GGA-PBEsol gives O_{C} in carbon [Fd-3m] (net charge -2 e) (remark: from a small supercell, whose images affect the defect strongly) an O–C distance to the 2 nearest C neighbors of 1.37 Å, an O–C bond-stretching stiffness for each of the 2 C atoms closest to O of 20.2 eV/Å², an O–C distance (3rd to 4th nearest C atoms) of 2.10 Å and an O–C bond-stretching force constant k (3rd–4th closest C atoms) of 9.7 eV/Å².